According to PBEsol ΔSCF on r2SCAN+rVV10 geometries, a surface Ir atom (bonded to H and 9 Ir, and to B of the adsorbate; 1.1 Å below the adsorbate-free surface's top heavy atom) beside reacted B2H6 (split into B2H4 (on Ir and O) and 2 × H (on Ir)) on Ir(111)-(2×2)-O (θ = 1/4, fcc sites) (coverage 0.98 per nm²) (remark: its lab check passed, but had no case like this; other products may be lower) has a core-level Ir 4f7/2 binding energy (from the Fermi level, calibrated to one measured line) of 60.49 eV and a core-level Ir 4f7/2 binding-energy shift (relative to the substrate's own line) of -0.32 eV.
At the ωB97X-D3(BJ) level, gaseous SnH3Me (name: trihydrido(methyl)tin) shows a zero-point energy of 1.543 eV, a lowest harmonic wavenumber of 118 cm-1 and a highest harmonic wavenumber of 3171 cm-1.
According to r2SCAN+rVV10, tetragonal (P42/nmc) Hf0.5Zr0.5O2 with Y on 6.25% of the cation sites and compensating vacancies on 1.56% of the O sites (clamped to the polar phase's (111) plane at -2% biaxial strain, in its own lowest orientation, one quasi-random Hf15Zr15Y2O63 cell) (remark: not checked against measurements; the tetragonal cell is distorted, and is tetragonal only on average) has a shortest edge of the pseudocubic cell of 5.079 Å, a middle edge of the pseudocubic cell of 5.082 Å and a longest edge of the pseudocubic cell of 5.195 Å.
According to CCSD(T)//ωB97X-D3(BJ), gas-phase WCl2(NH2) fragmentation yielding WCl2 and NH2 (remark: not checked against measurements; a ground state's spin is unsure) has a bond dissociation energy at 0 K of 4.24 eV.
According to detailed balance with unit sticking on optB88-vdW//rev-vdW-DF2, cyclo[CH2CH2CH2CH2CH2CH2CHCH] adsorbed on Si-terminated IrSi(011) (axes b < a < c) (remark: the same calculation in rev-vdW-DF2 missed its lab check on binding energies) has a log10 of the desorption rate constant in s⁻¹ (200 °C) of 4.0, a log10 of the desorption rate constant in s⁻¹ (300 °C) of 6.5 and a log10 of the desorption rate constant in s⁻¹ (400 °C) of 8.2.
According to DFT-LDA, Pca2₁ ZrO2 with 6.25% Al on cation sites, compensated by vacancies on 1.56% of O sites ((111) film at -1% biaxial strain, one quasi-random Zr30Al2O63 cell) (remark: not checked against measurements) has a mean static permittivity (at fixed strain) of 39.2, a static permittivity normal to the film (at fixed strain) of 39.0, a mean optical permittivity of 5.37, a static permittivity along the long axis a (at fixed strain) of 20.9, a static permittivity along b (at fixed strain) of 28.1 and a static permittivity along the polar axis c (at fixed strain) of 68.8.
At the HSE06 on r2SCAN+rVV10 geometries level, polar orthorhombic (Pca21) ZrO2 with Ce on 12.5% of the cation sites, with the dopants filling adjacent cation planes in turn, normal to the polar phase's c axis (stress-free, Zr28Ce4O64 cell, uniform polarization reversal with oxygen crossing the cation planes, through Pbcm) shows a calculated band gap (at the transition state) of 3.93 eV.
According to rev-vdW-DF2//r2SCAN+rVV10, Hf(NO3)4 adsorbed on a full inhibitor layer of acetic acid (bound by AcOH → C2H3O2* + ½ H2; 6.7 per nm²), less one molecule per cell, on clean Cu(111) surface (1.48 nm² cell) (remark: not checked against measurements) has a molecular adsorption energy (negative if bound) of -0.62 eV.
According to LAK on r2SCAN geometries, an O atom (bonded to 1 In and 2 Ga; to 2 In and 2 Ga without the defect; 2.98 Å from the defect) at interstitial H (charge -1; as H on metal; nearest metals Ga at 1.5 Å, Ga at 2.6 Å, Ga at 2.9 Å, In at 2.9 Å and In at 3.3 Å) in amorphous In-Ga oxide (In:Ga = 2:1) (remark: such values missed their lab check; a learned potential made the glass; usually not the lowest form at this charge; includes a lasting rearrangement of the glass) has a quadrupole coupling C_Q of ¹⁷O of -3.64 MHz.
At the ωB97M-V//ωB97X-D3(BJ) level, gaseous LaMe2(OH) (name: hydroxodimethyllanthanum) shows a change in the cation's energy on relaxing from the neutral's geometry of -0.92 eV and a change in the anion's energy on relaxing from the neutral's geometry of -0.03 eV.
At the r2SCAN-D4//ωB97X-D3(BJ) level, gaseous MoCl2(CO)2 (name: dicarbonyldichloromolybdenum) (remark: not checked against measurements) shows a vertical ionization energy of 8.69 eV, an adiabatic ionization energy of 8.47 eV, a vertical electron affinity of 2.37 eV, an adiabatic electron affinity of 2.83 eV and an anion vertical detachment energy of 3.13 eV.
According to r2SCAN+rVV10, the etch step (*Ge)2(*SiF)SiF + F2(g) → (*Ge)2SiF2 + *SiF2 (F2 breaking the Si-Si dimer bond; Ge in place of two of the site's Si neighbours) on Si(100)-(2×1):F with one F on each dimer atom (1.18 nm² cell) has a zero-point correction to the reaction energy (from the separated reactants to the product) of 0.09 eV.